Calculated properties

| formula | space group | case | functional | remark | result |
|---|---|---|---|---|---|
| AlN | - | Al-site Ge adjacent to Al-site Sc, charge 0, spin 1/2, about C1 symmetry, nucleus: Al with 4 N at 1.88 to 1.90 Å, 5.23 Å from the atom with the most spin | HSE | this charge is never the stable one | ²⁷Al C_Q 1.81 MHz; EFG asymmetry parameter η 0.48; Voronoi spin population of the atom 0.004 electrons; local s-channel spin population (PAW-sphere projection) 0.002 electrons; p-projected spin magnetization within the atom's PAW sphere 0.001 electrons |
| (0001) surface of α-quartz (SiO2) with 9.7 geminal silanol groups per nm² | - | Al atom (in C6H20AlN3; bonded to 3 N, and to O of the surface) of reacted Al(NMe2)3 (turned into C6H20AlN3 (with H2 from the slab, on O)), adsorbed at an areal density of 0.70/nm² | r²SCAN on r²SCAN+rVV10 geometries | other products may be lower | Q_Bader of Al (ground state) 2.43 e; Bader charge of Al with the core hole (hole charge included) 2.79 e; gain in QTAIM electron population of the adsorbate due to the core hole (exaggerates the charge transfer) 0.17 |
| the aqueous equilibrium [CeF3(H2O)4] + F⁻ ⇌ [CeF4(H2O)3]⁻ + H2O | - | - | LC-ωPBE-D3(BJ)/SMD//B3LYP-D4 with no outer waters | the same calculation in ωB97M-V/SMD missed its lab check; the method's mean absolute error on like measurements is 10.4 log units | log10 of the complex formation constant at 25 °C 9.3 |
| Ru2Al3 | I4/mmm, No. 139 | diffusion of interstitial Br | r²SCAN+rVV10 on rescaled r²SCAN geometries | not checked against measurements; the small cell strains the interstitial, raising its energy; the small cell strains the saddle, raising its energy; reaching this path from the most stable site may cost more | migration energy E_m within the (001) plane excluding ZPE 2.19 eV; diffusion barrier in the (001) plane with r2SCAN zero-point correction 2.17 eV |
| (001) facet of monoclinic-phase HfO2, fluorinated to 7.6 bridging F per nm² | - | Br atom (bonded to Hf of the surface) of reacted HBr (split into Br (on Hf) and H (on O)), adsorbed at an areal density of 0.95/nm² | PBEsol ΔSCF on r²SCAN+rVV10 geometries | its lab check passed, but had no case like this; one of several forms of this termination; the surface is metastable, as it has a lower form; other products may be lower | E_B(Br 3d5/2) (adsorbate-free surface E_vac = 0, calibrated to one experimental line) 73.96 eV |
| Si(100)-(2×1) surface made up of H–Si–Si–NH2 dimers with all NH2 groups on one side of the row | - | band of the symmetric N-H stretch of NH2 bonded to Si (the lower in wavenumber of 2 such; one mode per cell) at the reacting site after the step N-H* + MoO2Cl2 → N-MoO2Cl* + HCl, in-plane cell area of 1.2 nm² | rev-vdW-DF2 | not checked against measurements; the product may have lower forms | infrared intensity I_⊥ (per cell, field perpendicular to the surface plane) 2.0 km/mol |
| the gas-phase protolysis SnCl4 + PH3 → Sn(PH2)Cl3 + HCl | - | - | ωB97M-V//ωB97X-D3(BJ) | - | Eckart transmission coefficient for the highest-energy transition state at 100 °C 2.2; Eckart transmission coefficient for the highest-energy transition state at 200 °C 1.6; Eckart transmission coefficient for the highest-energy transition state at 300 °C 1.4; Eckart transmission coefficient for the highest-energy transition state at 400 °C 1.3 |
| Ge | - | substitutional Ir, charge-neutral paramagnetic centers with 1 unpaired electron, N_def = 1×10^20 cm^-3 | HSE06 (partly with r²SCAN force constants) + T-matrix and Boltzmann transport | the same calculation in r2SCAN missed its lab check; leaves out scattering by the defect's spin or reorientation; from a small supercell, whose images affect the defect strongly | average defect scattering rate of 0.5 THz phonons from mass contrast alone 0.030 ns⁻¹; average defect scattering rate of 1 THz phonons from mass contrast alone 0.70 ns⁻¹; average defect scattering rate of 1.5 THz phonons from mass contrast alone 9.3 ns⁻¹; average defect scattering rate of 2 THz phonons from mass contrast alone 66 ns⁻¹; average defect scattering rate of 3 THz phonons from mass contrast alone 23 ns⁻¹; average defect scattering rate of 4 THz phonons from mass contrast alone 9.9 ns⁻¹ |
| Co | P63/mmc | free-standing 1.19 nm thick (0001) film, 6 atomic layers, with 9.6 N atoms/nm² adsorbed in an ordered layer on the top face | GGA-PBEsol | - | relaxed interlayer distance between layers 1 and 2 from the top 2.006 Å; relaxed interlayer distance between layers 2 and 3 from the top 1.980 Å; relaxed interlayer distance between layers 3 and 4 from the top 1.969 Å |
| Ga-As cleavage by aqueous acetic acid in a Ga(OH)2(H2O)-AsH2 cluster representing GaAs | - | 3 additional explicit waters, etchant concentration 1 mol/L, via initial coordination of the entering group to the metal | ωB97M-V/C-PCM//B3LYP-D4 | this method missed its lab check; the change with temperature is unreliable; the metal has fewer neighbors than in many solids, so may react far more easily than its film; the metal may hold too few waters; ωB97M-V's barriers on metals are below measured ones | log10(k_Eyring/s⁻¹) per bond at 80 °C with 1 mol/L etchant -0.2 |
| 3C-SiC | F-43m, No. 216 | Si-site Gd, q = -1 | r²SCAN + T-matrix | not checked against measurements; the defect's scattering is probably a little low; a charged defect's resonance can depend on the cell's size | lowest resonance frequency of phonon scattering from scattering phase shifts, sharp and broad resonances alike 3.3 THz |
| amorphous In-Zn oxide (In:Zn = 1:5) | - | O atom (bonded to 4 Zn; 2.58 Å from the defect) at an O vacancy holding two H (charge +2; as one H on metal and a hydroxyl; the missing O was bonded to 4 Zn; nearest metals Zn at 1.9 Å, Zn at 2.0 Å, Zn at 2.2 Å, Zn at 2.4 Å and Zn at 2.7 Å) | HSE06 on r²SCAN geometries | such values missed their lab check; a learned potential made the glass | nuclear quadrupole coupling constant C_Q of ¹⁷O -3.00 MHz |
| bare Cu(111) | - | Si atom (in SiH2; bonded to 2 H, and to 3 Cu of the surface) of the adsorbed product of the step SiH3* → SiH2* + H* (earlier: SiH4 dissociates at its bond to H), coverage 1.14 per nm² | r²SCAN+rVV10 | the product may have lower forms | minimum Si–H bond length 1.49 Å; longest Si–H bond length 1.61 Å; distance from Si to the nearest surface Cu atom 2.26 Å; Si-Cu bond length to surface (max) 2.31 Å; height h above the top non-H atom of the adsorbate-free slab 1.7 Å |
| beta-Si3N4 | - | Si-site Hg, charge 0, spin 1, about Cs symmetry, nucleus: N with 3 Si at 1.72 to 1.73 Å, 4.79 Å from the atom with the most spin, mean of 2 alike | r²SCAN on HSE06 geometries | - | C_Q(¹⁴N) -1.99 MHz; Voronoi spin population of the atom 0.063 electrons |
| CHCHCHCC(a) → CCHCHCC(a) + H(a) on the Ir(100) facet | - | - | optB88-vdW//rev-vdW-DF2 | the same calculation in rev-vdW-DF2 missed its lab check | transition-state energy relative to the adsorbed reactant 1.17 eV |
| SiF2 adsorbed on Pt(111) | - | - | rev-vdW-DF2 | this method missed its lab check | adsorption energy E_ads (negative = bound) -3.31 eV; E_f [HF(g)/SiH4(g)/H2(g) reference] -4.41 eV |
| amorphous In-Ga-O with In:Ga = 1:1 | - | O atom (bonded to 2 In and 1 Ga; 3.12 Å from the defect) at interstitial H (charge -1; as a hydroxyl; nearest metals Ga at 2.5 Å, In at 2.5 Å, In at 2.7 Å, In at 2.7 Å and In at 2.8 Å) | HSE06 on r²SCAN geometries | such values missed their lab check; a learned potential made the glass; it may ionize in a larger cell; metals trap two of the electrons, and in HSE06 such forms are almost never as stable as charge +1; includes a lasting rearrangement of the glass | nuclear quadrupole coupling constant C_Q of ¹⁷O 5.46 MHz |
| the reaction CCCHC(O)CO* → CCCHCO* + CO* on Rh(100) | - | - | r²SCAN+rVV10//rev-vdW-DF2 | the same calculation in rev-vdW-DF2 missed its lab check | transition-state energy relative to the adsorbed reactant 0.23 eV |
| gaseous CH2I2 | - | name: diiodomethane | G0W0@ωB97X-D3(BJ)//ωB97X-D3(BJ) | - | negative of the energy of occupied level 1 relative to vacuum, counted from the highest, degenerate levels grouped 9.5 eV; negative of the energy of occupied level 2 relative to vacuum, counted from the highest, degenerate levels grouped 9.9 eV; negative of the energy of occupied level 3 relative to vacuum, counted from the highest, degenerate levels grouped 10.0 eV; negative of the energy of occupied level 4 relative to vacuum, counted from the highest, degenerate levels grouped 10.2 eV; negative of the energy of occupied level 5 relative to vacuum, counted from the highest, degenerate levels grouped 12.9 eV; negative of the energy of occupied level 6 relative to vacuum, counted from the highest, degenerate levels grouped 13.8 eV |
| the reactant complex of the gas-phase reaction MoCp2 + Si(NH2)(OSiH3)3 → MoH(NHSi(OSiH3)3)Cp2 | - | triplet; second reactant: a molecular model of an amino group on oxide; surface modeled: silicon oxynitride | PW6B95-D3(BJ)//ωB97X-D3(BJ) | not checked against measurements | H_rel (298 K, separated reactants as zero) -34.5 kJ mol⁻¹ |
| the reaction Al(CH3)3F* → Al(CH3)3* + F* on Al-terminated D023-ZrAl3(110) | - | - | optB88-vdW//rev-vdW-DF2 | this method puts whole depositions too far uphill | reaction energy with each species adsorbed separately -0.12 eV |
| the transition state for diffusion of F into the Mo(111) surface | - | the most weakly bound atom of an adsorbed layer of 5.8 F atoms/nm² (3 per cell), with the others left on the surface, between its most stable site on the surface and that up to 2.15 Å deep | rev-vdW-DF2 | - | maximum displacement of a substrate atom due to all F atoms in the supercell 1.30 Å; E_strain of the host lattice (whole cell, due to all F atoms) 3.52 eV |
| F_i point defect near the interface of a-HfO2 on a-InGaZn4O7 | - | depth of 1.9 Å in amorphous HfO2 from interface 1, 3 Hf neighbor(s) in charge state +1, 4 Hf neighbor(s) in charge state -1 | HISS | one site in one model; shallow levels aren't counted; includes a wider rearrangement of the stack; the defect moves or rebonds away from this site | stable charge state q at E_F = E_V (amorphous InGaZn4O7) 1 e; stable charge state at the CBM of amorphous InGaZn4O7 -1 e |
| an extra Ni atom in amorphous HfAl2O5 | - | charge +2, Fermi level at mid-gap, mean over cells' lowest sites | DD-PBE0 on r²SCAN geometries | not checked against measurements; a learned potential made the glass; the glass settled further in some cells | insertion energy relative to an isolated Ni atom -3.82 eV |